Calculated properties

At the rev-vdW-DF2 level, AlSbSe (P21/m) shows a hole mass (harmonic mean over directions) of 0.711 m_e. At the GAM level, Si5Sn (No. 155) shows a hole mass (harmonic mean over directions) of 0.247 m_e, a shear modulus (Hill average) of 57.94 GPa, a Young's modulus (Hill average) of 140.2 GPa, an elastic constant C11 of 167.6 GPa and an elastic constant C12 of 44.82 GPa. According to DFT (r2SCAN), CuFSeSr (No. 129) (+0.75% (001) biaxial strain) (remark: doubtful) has a hole mass (harmonic mean over directions) of 0.783 m_e. At the DFT (r2SCAN) level, GaSeS (P1) (remark: doubtful) shows a hole mass (harmonic mean over directions) of 1.640 m_e. At the DFT (r2SCAN) level, Ba2GaNbO6 (No. 123) (uniaxial [100] strain of -2.4%, laterally clamped) (remark: doubtful) shows a hole mass (harmonic mean over directions) of 1.488 m_e. According to PBEsol+D3(BJ), ZnGaAlS4 (I-4) has a hole mass (harmonic mean over directions) of 0.730 m_e. According to vdW-DF-C09, K2CdTiO4 (I-4) (remark: doubtful) has a hole mass (harmonic mean over directions) of 5.990 m_e. At the DFT-PBEsol level, MgN2Ti (No. 62) shows a hole mass (harmonic mean over directions) of 0.399 m_e.